DFT results

Within HSE06 on r²SCAN geometries, a Zn atom (bonded to 4 O; 3.18 Å from the defect) at interstitial H (charge -1; as H on metal; nearest metals Ga at 1.5 Å, Ga at 2.5 Å, Ga at 2.6 Å, Zn at 3.2 Å and Ga at 3.4 Å) in low-density a-InGaZnO4 (ρ = 5.53 g/cm³) (remark: such values missed their lab check; a learned potential made the glass; usually not the lowest form at this charge; includes a lasting rearrangement of the glass; the sign means little, as η is near 1) is found to have a nuclear quadrupole coupling constant C_Q of ⁶⁷Zn of -14.5 MHz.
Within LAK on r²SCAN geometries, a Zn atom (bonded to 4 O at 1.93 to 2.06 Å) in amorphous In-Ga-Zn-O (In:Ga:Zn = 1:1:2) (quenched sample no. 5, free of defects) (remark: such values missed their lab check; a learned potential made the glass) is found to have a nuclear quadrupole coupling constant C_Q of ⁶⁷Zn of 17.2 MHz.
Within r2SCAN, a Zn atom (bonded to 4 O; 3.16 Å from the defect) at an O vacancy (charge 0; the missing O was bonded to 3 In; nearest metals In at 1.6 Å, In at 2.0 Å, In at 2.2 Å, Ga at 3.0 Å and Zn at 3.2 Å) in amorphous In-Ga-Zn-O (In:Ga:Zn = 4:2:3) (remark: such values missed their lab check; a learned potential made the glass) is found to have a nuclear quadrupole coupling constant C_Q of ⁶⁷Zn of 24.2 MHz and an electric field gradient asymmetry parameter of 0.23.
A Zn atom (bonded to 3 O and 1 H; to 4 O without the defect; 1.85 Å from the defect) at an O vacancy holding two H (charge +2; as one H on metal and a hydroxyl; the missing O was bonded to 1 In, 1 Ga and 2 Zn; nearest metals Ga at 1.9 Å, Zn at 2.0 Å, Zn at 2.2 Å, In at 3.1 Å and Ga at 3.5 Å) in amorphous In-Ga-Zn oxide (In:Ga:Zn = 1:3:6) was studied in LAK on r²SCAN geometries (remark: such values missed their lab check; a learned potential made the glass), where its nuclear quadrupole coupling constant C_Q of ⁶⁷Zn equals -27.5 MHz.